Calculations on NaYSe<sub>2</sub> [No. 166] with DFT (r2SCAN) yield a bulk modulus K of 42 GPa.
With DFT (r2SCAN), we obtain for InGeSe3 [P-31m] a bulk modulus K of 23 GPa.
Calculations on SrCa2WN4 [Pbca] with DFT (r2SCAN) yield a bulk modulus K of 79 GPa.
With DFT (r2SCAN), we obtain for K<sub>3</sub>Nd(PO<sub>4</sub>)<sub>2</sub> [No. 11] a bulk modulus K of 58 GPa.
Calculations on ThCu<sub>2</sub>Ga<sub>2</sub> [No. 129] with DFT (r2SCAN) yield a bulk modulus K of 118 GPa.
With DFT (r2SCAN), we obtain for CaB2C6 [P6/mmm] a bulk modulus K of 141 GPa.
Calculations on La<sub>2</sub>MgAl<sub>3</sub> [No. 166] with r2SCAN+rVV10 yield a bulk modulus K of 62 GPa.
Calculations on ZrTa<sub>2</sub>Se<sub>6</sub> [No. 162] with r2SCAN+D4 yield a bulk modulus K of 37 GPa.